DFT results

compound	symmetry	system	method	remark	result
amorphous InGaZnO4 of low density (4.75 g/cm³)	-	O atom (bonded to 2 Ga and 1 Zn; 2.92 Å from the defect) at an O vacancy (charge +2; the missing O was bonded to 2 In and 1 Ga; nearest metals In at 2.1 Å, In at 2.3 Å, Ga at 2.7 Å, Ga at 3.3 Å and Ga at 3.9 Å)	r2SCAN	not checked against measurements; a learned potential made the glass; without the cell's charged background, about 0.2 eV higher per unit of positive charge; with the core hole its sign may differ	initial-state contribution to the O 1s binding energy shift from the average over O atoms in the defect-free film -0.15 eV; initial-state O 1s core-level binding energy shift relative to the same atom in the defect-free structure -0.01 eV
elementary step H₂* → 2H* on the Ru(0001) surface	-	-	optB88-vdW//rev-vdW-DF2	the same calculation in rev-vdW-DF2 missed its lab check; it probably has a faster way to split	ETS − EIS, with the adsorbed reactant as initial state 0.05 eV; saddle-point energy with respect to the gaseous reactant -0.39 eV
amorphous HfO2 with 6.7 OH per nm²	-	tetrakis(dimethylamido)hafnium adsorbed on a full inhibitor layer of hexamethyldisilazane (bound by SiMe3(NHSiMe3) + H* → SiC3H9* + SiC3H11N; 2.5 per nm²), less one molecule per cell,, 1.19 nm² cell, gas at 10 Pa	transition-state theory on optB88-vdW//r²SCAN+rVV10	not checked against measurements; one patch of a glass that a learned potential made; with estimated vibrations	log10 of the fractional coverage of physisorbed or chemisorbed intact molecules in equilibrium with the gas at 250 °C, not counting reactions -3.3
gaseous VCl4⁻	-	anion of: vanadium tetrachloride	ωB97M-V//ωB97X-D3(BJ)	-	spin multiplicity of the lowest electronic state 3
fluorinated α-Al₂O₃ (0001) surface with an F coverage of 10.2 nm⁻²	-	reaction Al* + 3 F* + Hhfac(g) → Al vacancy + AlF2(hfac)(g) + HF(g) at a top Al atom (originally bonded to 3 F and 3 O), rebuilt surface geometry, in-plane cell area 1.37 nm²	HSE06-D3(BJ)//r²SCAN+rVV10	r2SCAN+rVV10 missed its lab check on which materials etch; the starting site has a lower form; the surface has many rebuilt forms, and lower ones may exist	total reaction energy per atom removed 3.60 eV
α-quartz O₂Si	-	Cu_{Si} center, charge 0, spin 3/2, about C2 symmetry, nucleus: O with 2 Si at 1.61 to 1.62 Å, 4.23 Å from the atom with the most spin, mean of 2 alike	PBEsol on HSE06 geometries	-	Fermi contact hyperfine coupling a_iso of ¹⁷O -0.21 MHz; ¹⁷O anisotropic hfi parameter (A∥ − a)/2 -2.50 MHz; electric quadrupole interaction constant eQV_zz/h of O-17 -4.84 MHz; spin-up minus spin-down electron count in the atom's Voronoi cell 0.046 electrons
dissociative ionization of gaseous CrO₂H₂ into CrO₂H + H⁺ + 2 e⁻ by electron impact	-	-	PBE0-D3(BJ)//ωB97X-D3(BJ)	not checked against measurements; the double hybrid and the other functionals disagree	minimum energy thermochemically required for the reaction at 0 K 15.64 eV
amorphous Si₂N₂O with NH₂, OH and NH surface densities of 1.7, 3.4 and 3.4 nm⁻², respectively	-	etch step (*N)(*O)2SiF + HF(g) → (*O)2SiF2 + *NH (HF breaking the Si-N back bond, with a neighbouring group of the surface as the proton's relay), at the Si that starts bonded to F at 1.59, O at 1.62, O at 1.62 and N at 1.70 Å, whose 1.70 Å bond breaks, 1.18 nm² cell	HSE06-D3(BJ)//r²SCAN+rVV10	not checked against measurements; one patch of a glass that a learned potential made; one site of one small amorphous model; the surface is metastable, as it has a lower form	energy change on adsorption of the intact reactant (negative if bound) -0.51 eV
half-monolayer (2×1) phase of O in triply coordinated sites on Mo(110)	-	I atom (bonded to Hf, and to 3 Mo of the surface) of intact adsorbed HfI4, at a coverage of 0.89/nm²	r²SCAN ΔSCF on r²SCAN+rVV10 geometries	its lab check passed, but had no case like this	I 3d5/2 core-electron binding energy (CEBE) from EF on a scale anchored to one measured line 619.79 eV
polar orthorhombic (Pca21) Hf₀.₅Zr₀.₅O₂ with Sc on 3.12% of the cation sites and Ta on 3.12% of the cation sites	-	stress-free, single Hf₁₅Zr₁₅ScTaO₆₄ special quasirandom structure, collective polarization reversal through the nonpolar tetragonal intermediate	PBEsol	the same calculation in r2SCAN+rVV10 missed its lab check; real films switch at far lower fields	intrinsic Ec from the steepest slope of the path (forward) 14.1 MV/cm; Ec (intrinsic, max. path slope, backward) 14.4 MV/cm
bixbyite In2O3	Ia-3	Al on In's site next to C on O's site, charge +2, on the In site with 6 O at 2.13 to 2.23 Å	r2SCAN	-	Bader charge on a single O atom at 4.0 Å from the defect centre -1.29 e
gaseous Ti2(OiPr)6Cl2 in the saturated vapor over solid Ti2(OiPr)6Cl2	-	crystal of discrete molecules, P43212, 4 f.u. per primitive cell	r²SCAN+rVV10//rev-vdW-DF2	the same calculation in rev-vdW-DF2 missed its lab check on differences between like compounds; melting and decomposition are ignored; a very soft mode may overstate the entropy and pressure	equilibrium mole fraction at the temperature corresponding to a vapor pressure of 1 mmHg 0.00013
surface formed by adsorbing HF on bare MgO(100) at an areal density of 8.5 nm⁻²	-	removal of one surface atom as MgF2(g), 1.41 nm² surface cell	rev-vdW-DF2//r²SCAN+rVV10	not checked against measurements; a rebuilt layer, which a real surface needn't reach; an upper bound	E_rem, lowest value among the sites found, any ligands sourced from the surface 4.98 eV
m-O₂Zr	-	N_{O}–Hᵢ complex, charge 0, on the O site with 3 Zr at 2.05 to 2.16 Å, atom: N with 1 H at 1.03 Å, 3 Zr at 2.13 to 2.22 Å and 3 O at 2.60 to 2.76 Å, part of the defect	HSE06 ΔSCF on r²SCAN geometries	such values missed their lab check	N 1s core-level shift with respect to N_O in the -1 charge state 0.99 eV
reaction SeO⁺(g) → Se(g) + O⁺(g)	-	-	ωB97M-V//ωB97X-D3(BJ)	not checked against measurements	fragmentation energy at 0 K 8.08 eV
N on O's site in amorphous In-Ga-Zn oxide (In:Ga:Zn = 5:1:6)	-	at an O site originally bonded to In at 2.14 Å, In at 2.20 Å, In at 2.21 Å	HSE06	a learned potential made the glass; not checked against measurements, and a related check on crystals missed; one site in one model	O vacancy filling energy relative to ½N₂ (q = 0 empty, q = -1 filled, EF at the CBM, negative if exothermic) 1.77 eV; O vacancy filling energy relative to ½N₂ (q = +2 empty, q = -1 filled, EF at the CBM, negative if exothermic) 2.11 eV